| Crystal | Symmetry | Case | measured | Method | Remark | Result |
|---|---|---|---|---|---|---|
| GdPt₃ | Pm-3m | - | - | DFT (r2SCAN) | - | magnetic moment 0.0 μB per atom |
| Ti₈Rh₇Al₁₅ | Imm2 | (112) surface plane | - | DFT (r2SCAN) | - | surface energy 2.1 J/m² |
| K2ZnO2 | Ibam | - | - | perturbation theory (r2SCAN) | - | electronic permittivity, as AMSET was given it 3.1 |
| Sr₃Au₄Si₄ | Immm | - | - | DFT (r2SCAN) | - | formation energy -0.6 eV per atom |
| Sc11Nb3O24 | P1 | - | - | hybrid DFT (HSE06) | - | calculated band gap 4.9 eV |
| NaCuNiSnO₄ | P2/m | - | - | DFT (r2SCAN) | - | bulk modulus 127 GPa |
| B₆P | R-3m | (10-10) surface plane | - | DFT (r2SCAN) | - | surface energy 3.5 J/m² |
| Zn5Te4Se | P3m1 | - | - | r2SCAN+rVV10 | - | formation energy -0.6 eV per atom |
| antifluorite Mg₂Ge | Fm-3m | - | formation enthalpy = -115 kJ/mol (298 K, derived from thermodynamic data) | hybrid DFT (HSE06) | - | formation energy -0.3 eV per atom |
| CaF2-type NiSi₂ | - | wavelength: 555, thickness: 10 | - | DFT (PBEsol) | - | yellowness b* -9; chroma C* 9; share of sunlight that a flat surface absorbs 45 %; transmittance of daylight through a film 10 nm thick 19 %; width of the hyperbolic range of photon energy 0.00 eV; contrast of the reflectance between polarisations at 555 nm 0 points |
| YHfCoAs₂ | P6₃mc | (0001) surface plane, spin-unpolarized | - | DFT (r2SCAN) | may be polar | surface energy 1.7 J/m² |
| La₃Au₃Sb₄ | I-43d | - | - | r2SCAN+rVV10 | - | volume 26 Å³ per atom |